DFT results

We ran DFT (r2SCAN) on Ba2Pd6SbAs in R-3m and found that its barium electric field gradient (Vzz) is -2.53 ×10²¹ V/m², its EFG asymmetry parameter η at the Ba site is 0.00, its absolute value of the nuclear quadrupole coupling constant of barium is 14.4 MHz, its highest nuclear quadrupole resonance frequency of barium is 7.21 MHz, its antimony electric field gradient (Vzz) is -9.19 ×10²¹ V/m² and its EFG asymmetry parameter η at the Sb site is 0.00.

We ran DFT (r2SCAN) on AlNi2Zr2Sb in I-42d and found that its antimony electric field gradient (Vzz) is 2.78 ×10²¹ V/m², its EFG asymmetry parameter η at the Sb site is 0.00, its absolute value of the nuclear quadrupole coupling constant of antimony is 36.5 MHz and its highest nuclear quadrupole resonance frequency of antimony is 11.0 MHz.